Computed values

r²SCAN+U gives Cu2NiO4 (space group C2/c, No. 15) a degree of spin polarisation of a current flowing in the best direction of 0.0 %, a maximum altermagnetic spin splitting of 0.00 eV and a mean altermagnetic band splitting of 0.000 eV.

r²SCAN predicts that Rb2CrSiTe4 (space group I222, No. 23) has a largest atomic magnetic moment of 3.69 Bohr magnetons, a μ_0M_s of 0.00 T and a min(E_non-FM) − EFM of -14.9 meV per magnetic atom.